DFT results

Within r2SCAN, an O atom (bonded to 2 In, 1 Ga and 1 Zn; 3.47 Å from the defect) at interstitial H (charge +1; as a hydroxyl; nearest metals Ga at 2.3 Å, In at 2.7 Å, In at 2.8 Å, Ga at 2.8 Å and In at 3.0 Å) in am-InGaZnO$_{4}$ (remark: such values missed their lab check; a learned potential made the glass) is found to have a ¹⁷O QCC (C_Q) of -1.90 MHz and an asymmetry parameter η of the electric field gradient tensor of 0.37. The band of the O-H stretch of weakly hydrogen-bonded OH bonded to Si (the lower in wavenumber of 2 such; one mode per cell) at the reacting site after the step Hf-O-H* + ZrCl4 → Hf-O-ZrCl3* + HCl (earlier: HfCl4 binds at O-H and loses Cl as HCl, then H2O replaces the grafted group's Cl with OH, releasing HCl (three times)) on OH-terminated α-cristobalite SiO$_{2}$(101) with 4.9 single Si-OH groups per nm² (1.6 nm² surface cell) was studied in r²SCAN+rVV10 (remark: not checked against measurements; the product may have lower forms), where its surface-normal component of the infrared intensity per cell equals 170 km/mol. Within r²SCAN + Boltzmann transport with electron-phonon scattering, delta′-NbN in P63/mmc (remark: this method missed its lab check on Hall coefficients for a constant mean free path) is found to have an ordinary Hall coefficient for B ∥ a and ω$_{cτ}$ ≪ 1 at 295 K (R$_{H}$ < 0 for electrons) of 0.923 ×10⁻¹⁰ m³/C, an ordinary weak-field Hall coefficient at 295 K with the field along the c axis (negative for electron-like carriers) of -1.31 ×10⁻¹⁰ m³/C, a directional mean of the ordinary Hall coefficient for ω$_{cτ}$ ≪ 1 at 295 K (R$_{H}$ < 0 for electrons) of 0.179 ×10⁻¹⁰ m³/C and a 295 K Hall mobility calculated from directional means (phonon scattering only) of 1.0 cm²/Vs. Within HSE06, rhombohedral Ni$_{3}$Mg$_{2}$P in R$\bar{3}$m (crystal structure from r2SCAN) is found to have a G/A (ballistic) across (0001) of 0.913 ×10¹⁵ S/m², a G/A (ballistic) across (10$\bar{1}$0) of 0.560 ×10¹⁵ S/m², a G/A (ballistic) across (11$\bar{2}$0) of 0.549 ×10¹⁵ S/m² and a G/A (ballistic) across (10$\bar{1}$1) of 0.574 ×10¹⁵ S/m². the gas-phase dissociation LaHEt2 → LaEt2 + H was studied in B2GP-PLYP-D3(BJ)//ωB97X-D3(BJ) (remark: not checked against measurements), where its bond dissociation energy D_0 equals 2.90 eV. a Ga dangling bond (backed by three N) with added H near the interface of SiO2 on the polar faces of GaN (0.7 Å into the GaN from interface 1, the Ga face, (0001), of GaN against SiO2) was studied in TASK (remark: one site in one model; one charge is only metastable; a lower structure may be missing; the passivant doesn't stay bonded at the defect; the defect moves or rebonds away from this site; the same calculation in HSE06 missed its lab check), where its +1/0 trap level above the GaN valence band edge equals -0.01 eV. Within HISS, a near-interfacial V_O center in the Al$_{2}$O$_{3}$ (amorphous)/β-Ga$_{2}$O$_{3}$($\bar{2}$01) stack (4.4 Å into the amorphous Al2O3 from interface 2, at a site bonded to 3 Al, Fermi level at the VBM of β-Ga2O3, against O2 molecules) (remark: one site in one model; a nearby site is lower; a lower state of another sort isn't counted; a lower structure may be missing; not checked against measurements) is found to have a formation energy (q = +2) of -3.18 eV. the metathesis reaction BF$_{3}$ + BCl$_{3}$ → BClF$_{2}$ + BCl$_{2}$F in the gas phase was studied in transition-state theory with Eckart tunneling on CCSD(T)//ωB97X-D3(BJ) (remark: not checked against measurements), where its base-10 logarithm of the limiting high-pressure rate constant k$_{∞}$ in cm³ molecule⁻¹ s⁻¹ at 100 °C equals -24.4, its base-10 logarithm of the limiting high-pressure rate constant k$_{∞}$ in cm³ molecule⁻¹ s⁻¹ at 200 °C equals -22.2, its base-10 logarithm of the limiting high-pressure rate constant k$_{∞}$ in cm³ molecule⁻¹ s⁻¹ at 300 °C equals -20.8 and its base-10 logarithm of the limiting high-pressure rate constant k$_{∞}$ in cm³ molecule⁻¹ s⁻¹ at 400 °C equals -19.8.